Within PET-OMAD-S (machine-learned potential), Ti2WP2 in #127 is found to have an energy of formation of -1.0 eV/atom.
Sn2PtS4Se2 in #8 was studied in r2SCAN+D3(BJ), where its energy of formation equals -0.5 eV/atom.